Compound  Space group  Case  Functional  Result
BaSrBiAt  R3m, No. 160  (11-20) surface plane, film thickness 10.0 Å  PBEsol  ionization potential 3.5 eV
CdHgZn2Te4  Cm, No. 8  Bi_{Hg}, 1 in every 4 substituted  r2SCAN  lattice constant a 16.46 Å; lattice constant b 4.457 Å; lattice constant c 7.796 Å; mean distance from the doped site to its 4 nearest neighbours 3.061 Å; change in volume per atom 0.807 %